DFT results

elpasolite Rb2NaAlF6 (Fm-3m) by r2SCAN meta-GGA -> formation energy -3.48 eV per atom